compound & symmetry & theory & remark & result & lab value \\
\hline
C$_{12}$H$_{8}$Cl$_{2}$N$_{4}$Ni & Fdd2, #43 & r2SCAN+rVV10 & - & electrons per atom (filled shells, Ni 3d) 8.3; band centre from the valence band top (filled shells, Ni 3d) -1.69 eV; electrons per atom (filled shells, C 2p) 2.6; band centre from the valence band top (filled shells, C 2p) -5.56 eV; electrons per atom (filled shells, N 2p) 3.4; band centre from the valence band top (filled shells, N 2p) -4.17 eV & - \\
thorium hexaboride (ThB$_{6}$) & Pm$\bar{3}$m, #221 & r2SCAN & - & energy of formation -0.53 eV per atom & formation enthalpy = -66 kcal/mol (cubic, D2_1 type, 298 K) \\
Ca$_{2}$CoIr$_{3}$ & R$\bar{3}$m, #166 & HSE06 & - & calculated band gap 0.00 eV & - \\
La$_{3}$GaSe$_{6}$ & Cmc2$_{1}$, #36 & r2SCAN+rVV10 & - & elastic constant (C11) 93.7 GPa; elastic constant (C12) 35.3 GPa; elastic constant (C13) 38.8 GPa; elastic constant (C22) 81.2 GPa; elastic constant (C23) 31.1 GPa; elastic constant (C33) 94.4 GPa & - \\
KAmO$_{2}$(CO$_{3}$) & P6$_{3}$/mmc, #194 & r2SCAN & - & electrons per atom (filled shells, C 2p) 1.4; band centre from the valence band top (filled shells, C 2p) -8.11 eV; electrons per atom (filled shells, O 2p) 4.5; band centre from the valence band top (filled shells, O 2p) -4.97 eV & - \\
Cl$_{3}$F & Cmc2$_{1}$, #36 & r2SCAN + SOC & - & valence spin splitting 0.00 meV; conduction spin splitting 1 meV & - \\
Ta$_{2}$Nb$_{5}$Sn & I4/mmm, #139 & r2SCAN & - & field gradient Vzz (Ta) 17.4 ×10²¹ V/m²; field gradient's asymmetry (Ta) 0.00; quadrupole coupling size (Ta) 1337 MHz; highest NQR line (Ta) 286 MHz; field gradient Vzz (Sn) 3.26 ×10²¹ V/m²; field gradient's asymmetry (Sn) 0.00 & - \\
ZrPt$_{2}$Cu$_{2}$ & C2/m, #12 & r2SCAN & metallic, and in good metals electrons carry most of the heat & bulk over shear modulus 3.97; longitudinal sound speed 4.33 km/s; transverse sound speed 1.88 km/s; mean sound speed 2.13 km/s; Debye temperature 257 K; minimum lattice thermal conductivity 0.74 W/(m K) & - \\
Ca3Fe2Si4O14 & C2/c & r2SCAN+U & - & gap slope with pressure 4.2 meV/GPa; calculated gap slope with log volume -0.42 eV; calculated least direct gap slope with log volume -0.43 eV; log moment slope with log volume 0.02; hydrostatic bulk modulus 101 GPa & - \\
sodium sulphite (Na$_{2}$SO$_{3}$) & P$\bar{3}$, #147 & r2SCAN shifted to the HSE06 gap & - & refractive index at long wavelengths 1.60; electronic permittivity 2.57; refractive index at 589 nm 1.62; birefringence at long wavelengths 0.086; birefringence at 589 nm 0.090; Abbe number 53 & refractive index = 1.565 \\
Sr$_{4}$NF$_{5}$ & Immm, #71 & r2SCAN & - & bulk over shear modulus 1.95; longitudinal sound speed 4.96 km/s; transverse sound speed 2.74 km/s; mean sound speed 3.05 km/s; Debye temperature 345 K; minimum lattice thermal conductivity 0.84 W/(m K) & - \\
NdIr$_{2}$Si$_{2}$ & P4/nmm, #129 & r2SCAN & 4f levels left out & calculated band gap with spin-orbit coupling 0.00 eV & - \\
C$_{3}$H$_{10}$N$_{10}$O$_{2}$ & P$\bar{1}$, #2 & r2SCAN+rVV10 & - & electrons per atom (filled shells, C 2p) 2.3; band centre from the valence band top (filled shells, C 2p) -5.76 eV; electrons per atom (filled shells, H 1s) 0.5; band centre from the valence band top (filled shells, H 1s) -6.80 eV; electrons per atom (filled shells, O 2p) 4.5; band centre from the valence band top (filled shells, O 2p) -3.10 eV & - \\
Cs4PoSe & P4/mmm & r2SCAN+rVV10 & - & energy above hull 32 meV/atom; cohesive energy 2.57 eV/atom; density 4.15 g/cm³; formation energy with spin-orbit coupling -1.166 eV/atom & - \\
Fe$_{4}$Rh$_{2}$Pd$_{3}$ & P$\bar{3}$m1, #164 & r2SCAN & - & colour CIELAB (L*) 81; colour CIELAB (a*) 0.00; colour CIELAB (b*) 1; colour CIELAB (C*) 1 & - \\
CoPt$_{2}$Se$_{6}$ & C2/m, #12 & r2SCAN+rVV10 & - & permittivity at 633 nm (ε1) 13; permittivity at 633 nm (ε2) 13 & - \\